[HSE06-D3(BJ) on r²SCAN+rVV10 geometries] single CO₂ molecule on pristine free-standing 2D SiO₂ (hexagonal bilayer), at the transition state for passing through: calculated occupied–unoccupied gap at the Brillouin-zone centre (84-atom periodic sheet) = 7.35 eV
[HSE06-D3(BJ) on r²SCAN+rVV10 geometries] one H2O molecule on free-standing monolayer h-BN with a four-atom hole (one N and its three neighbours) whose 6 rim atoms are replaced by O, at the transition state for passing through: calculated occupied–unoccupied gap at the Brillouin-zone centre (68-atom periodic sheet) = 5.36 eV